DFT results

SnVO(PO4) (P-1) by r²SCAN+U => per-axis rms displacement of Sn atoms from equilibrium at 298 K 0.101 angstrom, per-axis rms displacement of V atoms from equilibrium at 298 K 0.070 angstrom, per-axis rms displacement of P atoms from equilibrium at 298 K 0.068 angstrom, per-axis rms displacement of O atoms from equilibrium at 298 K 0.091 angstrom
B2 KBr by r²SCAN+rVV10 => per-axis rms displacement of K atoms from equilibrium at 298 K 0.158 angstrom, per-axis rms displacement of Br atoms from equilibrium at 298 K 0.146 angstrom
TiRuSi (Pnma) by DFT-r2SCAN => per-axis rms displacement of Ti atoms from equilibrium at 298 K 0.078 angstrom, per-axis rms displacement of Ru atoms from equilibrium at 298 K 0.060 angstrom, per-axis rms displacement of Si atoms from equilibrium at 298 K 0.070 angstrom
3R-AgFeO2 by r²SCAN+U => per-axis rms displacement of Ag atoms from equilibrium at 298 K 0.096 angstrom, per-axis rms displacement of Fe atoms from equilibrium at 298 K 0.074 angstrom, per-axis rms displacement of O atoms from equilibrium at 298 K 0.078 angstrom
YIrSi (Pnma) by DFT-r2SCAN => per-axis rms displacement of Y atoms from equilibrium at 298 K 0.070 angstrom, per-axis rms displacement of Ir atoms from equilibrium at 298 K 0.066 angstrom, per-axis rms displacement of Si atoms from equilibrium at 298 K 0.073 angstrom
YMnGaO5 (Pbam) by r²SCAN+U => per-axis rms displacement of Y atoms from equilibrium at 298 K 0.060 angstrom, per-axis rms displacement of Mn atoms from equilibrium at 298 K 0.053 angstrom, per-axis rms displacement of Ga atoms from equilibrium at 298 K 0.058 angstrom, per-axis rms displacement of O atoms from equilibrium at 298 K 0.070 angstrom
MnGaF5·2H2O (Imma) by r²SCAN+U => per-axis rms displacement of Mn atoms from equilibrium at 298 K 0.100 angstrom, per-axis rms displacement of Ga atoms from equilibrium at 298 K 0.082 angstrom, per-axis rms displacement of O atoms from equilibrium at 298 K 0.160 angstrom, per-axis rms displacement of H atoms from equilibrium at 298 K 0.194 angstrom, per-axis rms displacement of F atoms from equilibrium at 298 K 0.124 angstrom
K3Cu3As2 (R-3m) by DFT-r2SCAN => per-axis rms displacement of K atoms from equilibrium at 298 K 0.164 angstrom, per-axis rms displacement of Cu atoms from equilibrium at 298 K 0.153 angstrom, per-axis rms displacement of As atoms from equilibrium at 298 K 0.133 angstrom
orthorhombic CaCl2 (Pnnm) by r²SCAN+rVV10 => per-axis rms displacement of Ca atoms from equilibrium at 298 K 0.129 angstrom, per-axis rms displacement of Cl atoms from equilibrium at 298 K 0.155 angstrom
sulfohalite (Na6(SO4)2ClF) by DFT-r2SCAN => per-axis rms displacement of Na atoms from equilibrium at 298 K 0.119 angstrom, per-axis rms displacement of S atoms from equilibrium at 298 K 0.085 angstrom, per-axis rms displacement of Cl atoms from equilibrium at 298 K 0.117 angstrom, per-axis rms displacement of O atoms from equilibrium at 298 K 0.127 angstrom, per-axis rms displacement of F atoms from equilibrium at 298 K 0.093 angstrom
orthorhombic MoRuP by DFT-r2SCAN => per-axis rms displacement of Mo atoms from equilibrium at 298 K 0.059 angstrom, per-axis rms displacement of Ru atoms from equilibrium at 298 K 0.053 angstrom, per-axis rms displacement of P atoms from equilibrium at 298 K 0.060 angstrom
NaSr4B3N6 (Im-3m) by DFT-r2SCAN => per-axis rms displacement of Na atoms from equilibrium at 298 K 0.091 angstrom, per-axis rms displacement of Sr atoms from equilibrium at 298 K 0.093 angstrom, per-axis rms displacement of B atoms from equilibrium at 298 K 0.085 angstrom, per-axis rms displacement of N atoms from equilibrium at 298 K 0.100 angstrom